Compound  Case  Theory  Remark  Result
W-for-Si substitution at the (114)[1-10] symmetric tilt grain boundary in MoSi₂ with the C11b structure  area per solute atom of 0.81 nm²  PBEsol  not checked against measurements; the fracture surfaces are metastable  Rice-Wang change in the work of separation per solute atom (negative if embrittling) (solute left where the cleavage finds it) 1.38 eV
interfacial Mn in the Mo(110)/N-TiN(111) coincidence interface (N-terminated TiN)  1 solute per 0.98 nm², 14:13 surface unit cell match, twist angle 0.8°, TiN strain 0.2% and -2.7%  PBEsol  the same calculation in r2SCAN missed its lab check; an idealized interface, with no sites tried inside the TiN; the fracture surfaces are metastable  Rice-Wang change in the work of separation per solute atom (negative if embrittling) (solute on the Mo fracture surface) -0.43 eV
Hf at the Σ7 [-111] symmetric tilt boundary with a (321) boundary plane in bcc Mo  area per solute atom of 0.93 nm²  RPBE  only its sign in r2SCAN was checked against measurements  Rice-Wang change in the work of separation per solute atom (negative if embrittling) (solute left where the cleavage finds it) 0.15 eV
In at the Σ9 (111)/(-1-15)[1-10] asymmetric tilt grain boundary in fcc Cu  one solute atom per 1.00 nm²  r2SCAN  only its sign was checked against measurements  Rice-Wang change in the work of separation per solute atom (negative if embrittling) (solute left where the cleavage finds it) -0.58 eV; change in the work of separation per area (solute left where the cleavage finds it) -0.09 J/m²
O at the Σ17 (530)[001] symmetric tilt grain boundary in bcc W  one solute atom per 0.88 nm²  PBEsol  only its sign in r2SCAN was checked against measurements  Rice-Wang change in the work of separation per solute atom (negative if embrittling) (solute at its most stable site on either fracture surface) -2.72 eV